{"formula": "Co substituting for Al at the Σ7 (321)[-111] symmetric tilt grain boundary in CsCl-type RuAl", "case": "most stable site, one solute atom per 1.00 nm²", "xc": "r²SCAN", "shortest Co-Ru distance from the solute [Å]": 2.39, "shortest Co-Al distance from the solute [Å]": 2.74, "Bader charge of the Co solute [e]": 0.12, "Hirshfeld magnetic moment of the Co solute [μB]": 1.93, "Voronoi volume of the Co solute [Å³]": 12.4}